First-principles data

MoSe<sub>6</sub>SnZr (space group P3m1, No. 156); rVV10; volume: 24.7 Å³/atom
Cl<sub>6</sub>LiOs (space group R-3m, No. 166), at 1 GPa; PBEsol+SOC; largest spin moment on one atom: 1.690 μB; largest orbital moment on one atom, in size: 0.056 μB
SrMgAg2Ga2 (space group P-3m1); r²SCAN; volume: 21.9 Å³/atom
O<sub>17</sub>V<sub>9</sub> (space group P-1, No. 2), -0.75% biaxial strain in the (001) plane; r2SCAN-L; magnetic moment: 0.42 μB/atom
PS<sub>2</sub>Y<sub>3</sub> (space group C2/m, No. 12), C2/m order; r²SCAN; density: 4.603 g/cm³; mean distance to the nearest neighbour: 2.763 Å; lattice constant a: 6.828 Å; lattice constant b: 11.84 Å; lattice constant c: 6.849 Å; β of the conventional cell: 109.4 °
BaLi<sub>2</sub>Nb<sub>2</sub>O<sub>7</sub> (space group I4/mmm, No. 139), on the lattice of Li2SrNb2O7; r²SCAN; hole mass (harmonic mean over directions): 1.507 m_e
Hf<sub>4</sub>N<sub>3</sub> (space group C2/m, No. 12), -2% biaxial strain in the (001) plane; PET-OMAD-S (machine-learned potential); volume: 12.7 Å³/atom
Co<sub>3</sub>Nb (space group I4/mmm, No. 139); PBEsol+SOC; density of states within about 0.2 eV of the Fermi level: 1.128 states/eV per atom; largest spin moment on one atom: 0.862 μB; largest orbital moment on one atom, in size: 0.042 μB
Cu<sub>4</sub>Hg<sub>5</sub>Mn (space group P4/mmm, No. 123); PBEsol; magnetic moment: 0.37 μB/atom
Nb2C3 (space group Cmcm), on the lattice of Nb2B3; PBEsol+DMFT; largest lasting moment of a d shell in the paramagnet: 0.069 μB; largest instantaneous moment of a d shell: 1.653 μB; mass enhancement of the quasiparticles: 1.051
Au<sub>2</sub>F<sub>12</sub>Mg (space group P-4m2, No. 115); HSE06+D3; computed band gap: 3.62 eV
CLu<sub>3</sub>Pb (space group Pm-3m, No. 221); WC; density of states within about 0.2 eV of the Fermi level: 0.441 states/eV per atom
CaCl<sub>6</sub>KSb (space group P312, No. 149); HSE06; computed smallest direct gap: 4.461 eV
CaO<sub>3</sub>Pd (space group P6<sub>3</sub>/mmc, No. 194), at 12 GPa; PBEsol; computed band gap: 1.09 eV
AlBiCu<sub>2</sub>Se<sub>4</sub> (space group I-42m, No. 121); N12; volume: 24.2 Å³/atom
BeCd6S7 (space group R3m); PET-OMat-S (machine-learned potential); bulk modulus: 55 GPa